{"compound": "clean (110) facet of GaAs", "system": "etch step (*As)2(*AsH)GaCl → the surface without it + GaCl(g) (GaCl leaving; once the site has reacted with 1 HCl), periodic slab with a lateral area of 1.35 nm²", "method": "r2SCAN+rVV10", "zero-point correction to the reaction energy (to the separated products) [eV]": -0.06}
{"compound": "CH3CCHC on the (100) surface of rhodium", "method": "rev-vdW-DF2", "net Bader charge on the adsorbate [e]": -0.41, "work function change on adsorption (one adsorbate per 1.16 nm²) [eV]": -0.56, "highest harmonic wavenumber of the adsorbate [cm-1]": 2997}
{"compound": "amorphous InGaZnO4 cooled from the melt at 3 K/ps", "system": "O atom (neighbours Ga at 1.82 Å (which has 4 O), Zn at 1.90 Å (4 O), Zn at 1.94 Å (4 O)), defect-free quenched configuration #7, spectral broadening 1 eV, measured ZnO peak used as the energy calibration standard", "method": "r2SCAN with a full core hole", "remark": "not checked against measurements; a learned potential made the glass", "peak cross-section of the O K-edge absorption (1st of 2 peaks) [Mb]": 1.16, "peak cross-section of the O K-edge absorption (2nd of 2 peaks) [Mb]": 0.55}
{"compound": "Au atom occupying an W site in amorphous W64B20N16", "system": "average over sites", "method": "RPBE on r2SCAN geometries", "remark": "not checked against measurements; a learned potential made the glass; only 2 sites gave a value; sites were chosen for an easy hop of the host's atom", "binding energy to a neighbouring W vacancy (positive if they attract) [eV]": 0.69, "barrier to hop into a neighbouring W vacancy [eV]": 0.30, "activation energy of the vacancy hop relative to W's own (barrier difference less binding) [eV]": -1.05}
{"compound": "α-cristobalite SiO2(101) with a single-silanol surface concentration of 4.9 × 10¹⁴ cm⁻²", "system": "reaction O-GaMe2* + Me2NNH2 → O-GaMe(NHNMe2)* + CH4 (co-reactant's ligand exchange; following O-H* + GaMe3 → O-GaMe2* + CH4; the grafted Ga is bonded to one O and one OH of the surface), periodic cell with a 1.63 nm² cross section", "method": "r2SCAN+rVV10", "length of the new Ga-N bond in the product [Å]": 1.86, "length of the new H-O bond in the product [Å]": 0.98}
{"compound": "a bilayer of BiTeI (Te-Bi-I from the bottom) in AbC BcA stacking", "system": "sites lettered from the bottom, anions in capitals", "method": "rev-vdW-DF2", "remark": "not checked against measurements", "valence band maximum relative to the vacuum above [eV]": -6.070, "conduction band minimum relative to the vacuum above [eV]": -4.874}
{"compound": "cubic In2O3 (space group Ia-3) in which Ge replaces 1.56% of the In atoms (4.8×10²⁰ cm⁻³)", "system": "neutral dopant in a periodic supercell, site coordinated by 6 O, undoped r2SCAN lattice parameters, site symmetry -3, without SOC", "method": "TASK on r2SCAN geometries", "remark": "not checked against measurements; another form is close in energy, and other methods may prefer it", "number of free electrons per dopant": 1}
{"compound": "silicon carbodiimide nitride", "space_group": "Aea2, no. 41", "system": "Ga replacing C", "method": "DD-RSH-CAM", "remark": "the carriers may be the host's own; a charge may not be stable; this method missed its lab check", "transition level above valence band (-1/-3) [eV]": 5.73, "transition level below conduction band (-1/-3) [eV]": 1.73}
{"compound": "α-aluminium oxide", "system": "C-H pair (C_O–H_i), net magnetization 1 μB (q = +2), 0 μB (q = +1), metastable geometry for q = +2", "method": "HSE", "remark": "one charge is never the lowest (negative U); such values missed their lab check", "relaxation energy (charge +2, from the geometry of charge +1) [eV]": 1.68, "Huang Rhys factor (charge +2, from the geometry of charge +1)": 24, "effective phonon energy (charge +2, along the +2/+1 configuration coordinate) [meV]": 62, "relaxation energy (charge +1, from the geometry of charge +2) [eV]": 2.01, "Huang Rhys factor (charge +1, from the geometry of charge +2)": 28, "effective phonon energy (charge +1, along the +2/+1 configuration coordinate) [meV]": 67}
{"compound": "reaction [CH3][N]1[Si]2[N]([CH3])[C]12[CH3]* → cyclo[C(CH3)N(CH3)SiN(CH3)]* on Ni/Si-terminated NiSi(010) (axes b < a < c)", "method": "r2SCAN+rVV10//rev-vdW-DF2", "remark": "not checked against measurements", "reaction energy (each species adsorbed separately) [eV]": -0.05}
{"compound": "wurtzite AlN", "space_group": "P63mc", "system": "Be on Al's site next to Zn on Al's site, charge +1, spin 3/2, about Cs symmetry", "method": "r2SCAN on HSE06 geometries", "remark": "a lower, rearranged state exists; a state with opposed spins is lower; the ground state is unsure", "net spin on all the Al atoms [electrons]": 0.02, "net spin on all the Be atoms [electrons]": 0.01, "net spin on all the N atoms [electrons]": 2.86, "net spin on all the Zn atoms [electrons]": 0.12}
{"compound": "hydroxylated monoclinic ZrO2(-111), with 4.5 bridging OH per nm²", "system": "C atom (in C7H12NZr; bonded to H, 2 C and Zr; one of 5 alike) of the adsorbed product of the step O-Zr(C5H5)(NMe2)2* → O-ZrH(C5H5)(NMe2)* + MeN=CH2 (earlier: ZrCp(NMe2)3 binds at O-H and loses NMe2 as HNMe2), coverage 0.75 per nm²", "method": "r2SCAN ΔSCF on r2SCAN+rVV10 geometries", "remark": "its lab check passed, but had no case like this; the product may have lower forms", "core-level C 1s binding energy (from the vacuum level of the adsorbate-free surface, calibrated to one measured line) [eV]": 289.25}
{"compound": "reactant complex of the gas-phase protolysis TaH3Cp2 + HCOOH → TaH3(HCOO)Cp + CpH", "system": "singlet spin state", "method": "PW6B95-D3(BJ)//ωB97X-D3(BJ)", "remark": "not checked against measurements", "enthalpy at 298 K relative to the separated reactants [kJ/mol]": -38.6}
{"compound": "amorphous In-Ga-Zn oxide (In:Ga:Zn = 5:1:6)", "system": "O atom (of a hydroxyl; neighbours In at 2.09 Å (which has 6 O), Zn at 2.12 Å (4 O), In at 2.34 Å (5 O); H at 0.975 Å; 0.98 Å from the defect) at interstitial H (charge -1; as a hydroxyl; nearest metals Zn at 2.4 Å, In at 2.4 Å, Zn at 2.4 Å, In at 2.5 Å and Zn at 2.9 Å)", "method": "LAK on r2SCAN geometries", "remark": "such values missed their lab check; a learned potential made the glass; the structure isn't a minimum in HSE06; it may ionize in a larger cell; metals trap two of the electrons, and in HSE06 such forms are almost never as stable as charge +1", "quadrupole coupling C_Q of ¹⁷O [MHz]": -5.85, "field-gradient asymmetry η": 0.41}
{"compound": "gallium mononitride", "system": "Fe-Li pair (Fe_Ga–Li_Ga), charge +1, spin 3, about Cs symmetry, nucleus: Li with 4 N at 1.97 to 2.20 Å, part of the defect, 3.09 Å from the atom with the most spin", "method": "DD-PBE0 on HSE06 geometries", "remark": "may be spin-contaminated", "isotropic ⁷Li hyperfine coupling a [MHz]": 0.41, "axial ⁷Li hyperfine coupling b (A∥ = a + 2b) [MHz]": -0.35, "quadrupole coupling eQVzz/h of ⁷Li [MHz]": 0.25, "net spin on the atom (in its Voronoi cell) [electrons]": 0.065}
{"compound": "Co thermal ALD on Co(0001) with Co(CH2CHCH2)(CO)3 as the precursor and HCHO as the co-reactant", "system": "doses: 10 Pa for 2 s then 100 Pa for 10 s, with 5 s purges", "method": "a mean-field microkinetic model on RPBE//rev-vdW-DF2 (worse than guessing on published processes)", "remark": "this model missed its lab check; the model has no sink for the precursor's carbon, so any that stays limits growth; saturation is unsure, as dense layers rebuild the surface; no growth of Co, with solid C favoured; that may be false, as this functional puts deposition too far uphill", "net Co growth per cycle (100 °C) [atoms/nm²]": 0.0054, "net Co growth per cycle (200 °C) [atoms/nm²]": 0.042}